Computed values

formula & symmetry & system & method & remark & γ_surf [J/m2] \\
\hline
Cs2NiPt3Ge4 (010) surface & P1 & NM calculation & r2SCAN & - & 0.32 \\
Mg5Ag9 (110) surface & P4/mmm & - & r2SCAN & - & 0.91 \\
TaNb (210) surface & P4_2/mmc & - & r2SCAN & - & 2.42 \\
LiGdHg6Cd4Te4Se8 (100) surface & P1 & - & r²SCAN+rVV10 & - & 0.26 \\
Hf3(BO3)4 & I-43d & (110) surface & r2SCAN & - & 0.75 \\
Sc4Ti3WN8 (01-12) surface & R-3m & - & r2SCAN & - & 1.42 \\
Ta2Ir2GaSb & I-42d & (111) surface & r²SCAN+rVV10 & may be polar & 2.55 \\
NdMnTi2O6 (101) surface & P4_2/nmc & - & r2SCAN & - & 1.37 \\
Sr2CaF6 (01-12) surface & P-3m1 & - & r²SCAN+rVV10 & - & 0.63 \\
Cs2BaSrH6 & P21/c & (010) surface & r2SCAN & - & 0.34 \\
GaAlO3 (001) surface & P2/c & - & r2SCAN & - & 1.70 \\
ZrN & P63/mmc & (10-10) surface & LDA & - & 2.37 \\